Calculated properties

CaCo$_2$SiP (space group I4mm) / optB88-vdW / formation energy: -0.8 eV/atom
ZnRuGa (space group Cmcm) / r2SCAN+SOC / formation energy: -0.2 eV/atom